DFT results

According to HSE, N_O in amorphous In-Zn oxide (In:Zn = 1:1) (O site initially coordinated by four In (2.08, 2.09, 2.26, 2.33 Å), Fermi level at the CBM, chemical potentials from ½N<sub>2</sub> and ½O<sub>2</sub>) (remark: a learned potential made the glass; not checked against measurements, and a related check on crystals missed; one site in one model) has a formation energy of the defect in the +1 charge state of 5.83 eV.

At the r2SCAN+rVV10//rev-vdW-DF2 level, Al(EtCp)I adsorbed on Al/Co-terminated CoAl(110) (remark: the same calculation in rev-vdW-DF2 missed its lab check; the slab's lower magnetic state isn't used) shows an E<sub>form</sub> using solid Al and CH<sub>4</sub>, HI and H<sub>2</sub> gases as references of 3.35 eV.

According to DD-PBE0, the O-site Cl dopant in amorphous InGaZnO (In/Ga/Zn = 2/1/2) (Fermi level at the conduction band edge, reference states ½Cl<sub>2</sub> and ½O<sub>2</sub>, oxygen site with original nearest neighbors Zn (2.01 Å) and In (2.08, 2.19, 2.24 Å)) (remark: a learned potential made the glass; not checked against measurements; one site in one model) has a formation energy of the defect in the +1 charge state of 2.50 eV.

According to HSE, F_O in a-InGaZnO<sub>4</sub> (Fermi level at the conduction band edge, reference states ½F<sub>2</sub> and ½O<sub>2</sub>, oxygen site with original nearest neighbors Zn (1.91 Å) and In (2.16, 2.16, 2.29 Å)) (remark: a learned potential made the glass; not checked against measurements; one site in one model) has a formation energy of the defect in the +1 charge state of -0.73 eV.

According to r2SCAN+rVV10//rev-vdW-DF2, CH<sub>3</sub>CCHCCH<sub>3</sub> on oxygen-covered, Al-terminated θ-CuAl<sub>2</sub>(001) (O coverage 10.9 nm⁻²) (in-plane cell area 1.46 nm²) (remark: the same calculation in rev-vdW-DF2 missed its lab check on clean surfaces; the surface itself rearranges; the layer has a lower arrangement that the search missed; may include a further rebuilding of the surface) has a reaction energy of formation from gaseous CH<sub>4</sub> and gaseous H<sub>2</sub> of 5.42 eV and an adsorption energy penalty vs. the clean surface (positive = weaker binding) of 0.52 eV.

According to optB88-vdW//rev-vdW-DF2, RuO adsorbed on Al-terminated RuAl(100) precovered with 20.5 O per nm² (in-plane cell area 1.07 nm²) (remark: the same calculation in rev-vdW-DF2 missed its lab check on clean surfaces; the surface itself rearranges; the layer rearranges into a higher form than its reference, and a lower one may exist; the layer has a lower arrangement that the search missed; may include a further rebuilding of the surface) has a formation energy, ΔE<sub>form</sub>, using solid Ru, H<sub>2</sub>O gas and H<sub>2</sub> gas as references of 1.08 eV and an adsorption energy penalty vs. the clean surface (positive = weaker binding) of 0.49 eV.

At the HSE06 (relaxed in HSE06) level, fluorine interstitial (F_i) in amorphous In-Ga oxide with In:Ga = 1:1 (site of a three-coordinate fluoride anion at charge -1, F bound to two In atoms at 2.17 and 2.62 Å and one Ga at 2.24 Å, Fermi energy at the conduction band edge, with respect to ½F<sub>2</sub>) (remark: a learned potential made the glass; not checked against measurements; one site in one model; includes a lasting rearrangement of the glass) shows a formation energy of the defect in the -1 charge state of -2.94 eV.

At the RPBE//rev-vdW-DF2 level, the cyclic adsorbate cyclo[C(CF<sub>3</sub>)CHC(CF<sub>3</sub>)OSiHO] on an Ir(111) slab (remark: the same calculation in rev-vdW-DF2 missed its lab check) shows an E<sub>form</sub> relative to HF, CH<sub>4</sub>, H<sub>2</sub>O, SiH<sub>4</sub> and H<sub>2</sub> gases of 9.65 eV.